DFT results

DFT (LDA) run on Zr6CN2(10-10) slab in P-31m, 9.8 Å thick finished: D(E) averaged from about 0.2 eV below to about 0.2 eV above EF = 0.998 states/eV per atom
DFT-r2SCAN run on La3NPSb in P2_1/m finished: ΔEf = -1.58 eV/atom
DFT-HSE06 run on cubic double perovskite InKCs2Cl6 finished: ΔEf = -1.83 eV/atom
DFT-HSE06 run on Ag3Al2GaS6 in P31m finished: ΔEf = -0.70 eV/atom
mBEEF run on RuNb3(110) slab in Cmcm, 10.4 Å thick finished: D(E) averaged from about 0.2 eV below to about 0.2 eV above EF = 0.816 states/eV per atom
DFT-PBEsol run on Zn3YMg3 in P6_3/m finished: incompressibility = 53 GPa
DFT-PBEsol run on AlGa3N3As in Cm, neutral fluorine interstitial, calculated in a cell of 32 atoms finished: D(E) averaged from about 0.4 eV below to about 0.4 eV above EF = 0.057 states/eV per atom
DFT-r2SCAN run on CoPt3Ni3 in R3m, (11-20) surface, 6.6 Å film (remark: doubtful: it includes the strain energy of another functional's geometry) finished: surface energy = 2.11 J/m²